Simulation summary

amorphous oxide of In and Ga in the atomic ratio 1:1, In atom (bonded to 6 O; 3.57 Å from the defect) at interstitial H (charge +1; as a hydroxyl; nearest metals Ga at 2.3 Å, Ga at 2.4 Å, Ga at 2.7 Å, Ga at 2.8 Å and In at 2.9 Å)
functional: DFT (r2SCAN)
remark: not checked against measurements; a learned potential made the glass; without the cell's charged background, about 0.2 eV higher per unit of positive charge; with the core hole its sign may differ
initial-state In 1s core-level shift (CLS) from the mean In binding energy in the defect-free film: -0.36 eV
initial-state contribution to the In 1s binding energy shift, referenced to the same atom with no defect present: 0.02 eV

intermetallic Ni2Al3 in P-3m1, vacancy-mediated migration of iridium, substitutional on the Al site, paired with V_Al
functional: PBEsol on r2SCAN geometries
remark: not checked against measurements; activation energies built on it missed their lab check
migration barrier within the (001) plane: 1.61 eV
upper bound on the barrier to 3D long-range migration, E_m: 1.95 eV
E_saddle,max (solute hops) − E_min (solute–vacancy pair): 1.61 eV

amorphous oxide of In and Ga in the atomic ratio 2:1, O atom (neighbours Ga at 1.88 Å (which has 4 O), Ga at 1.91 Å (4 O), In at 2.30 Å (6 O), In at 2.34 Å (6 O); 3.99 Å from the defect) at an O vacancy holding one H (charge +1; as H on metal; the missing O was bonded to 3 In and 1 Ga; nearest metals In at 2.2 Å, In at 2.2 Å, In at 2.2 Å, Ga at 2.3 Å and Ga at 4.0 Å)
functional: DFT (r2SCAN)
remark: such values missed their lab check; a learned potential made the glass
¹⁷O C_Q: -3.99 MHz
asymmetry parameter η of the electric field gradient tensor: 0.22

wurtzite gallium mononitride, zinc-fluorine pair (Zn(Ga)–F(N)), charge -1, atom: N with 3 Ga at 1.89 to 1.92 Å and 1 Zn at 1.99 Å, 2.0 Å from the defect
functional: PBEsol ΔSCF on r2SCAN geometries
remark: such values missed their lab check
N 1s XPS chemical shift relative to the defect-free host: -0.86 eV

first transition state in the aqueous cleavage of the Si-Si bond of SiH(OH)-SiH2 in the ring SiH(OH)(SiH2)5 (a cluster model of amorphous silicon) by OH⁻, 3 further explicit waters, etchant at 1 mol/L, associative path; at this point: Si-O forms
functional: ωB97M-V/SMD//B3LYP-D4
Wiberg bond index (WBI) for the Si-Si bond to the departing group: 0.95
IAO atomic charge at the Si centre: 0.74 e
partial charge on the leaving silicon from intrinsic atomic orbital analysis: 0.18 e
Wiberg bond order (WBO) of the forming silicon–oxygen bond: 0.17

OH-covered monoclinic HfO2(-111) (2.3 terminal OH nm⁻², 2.3 bridging OH nm⁻²), band of the wag of CH2 bonded to two C (one mode per cell) at the reacting site after the step O-H* + Si(nPr)Cl3 → O-Si(nPr)Cl2* + HCl, lateral cell size 1.3 nm²
functional: r2SCAN+rVV10
remark: such values missed their lab check in r2SCAN+rVV10; the product may have lower forms
harmonic vibrational frequency: 1349 1/cm

near-interface O interstitial in HfO2/Ge(001), 1.1 Å into the Ge from interface 1, the upper (001) face of Ge against HfO2, bonded to 2 Ge at charge +2, bonded to 1 Ge + 1 Hf at charge -2
functional: DFT (r2SCAN)
remark: one site in one model; shallow levels aren't counted; includes a wider rearrangement of the stack
energetically favored charge state with E_F at the VBM of germanium: 2 e
q at E_F = E_CBM of Ge: 0.00 e

reaction Cu(hfac)(cod)(g) + 8 O3(g) + 5/2 H2(g) → Cu(s) + cod(g) + 5 CO2(g) + 8 O2(g) + 6 HF(g), cod: 1,5-cyclooctadiene, hfac: hexafluoroacetylacetonate
functional: r2SCAN+rVV10//rev-vdW-DF2
remark: this method missed its lab check, putting depositions too far uphill
ZPE-uncorrected reaction energy (electronic energies only): -33.21 eV
ΔG_rxn (200 °C, each gas at 1 bar): -39.09 eV
ΔG_rxn (300 °C, each gas at 1 bar): -40.38 eV
ΔG_rxn (400 °C, each gas at 1 bar): -41.64 eV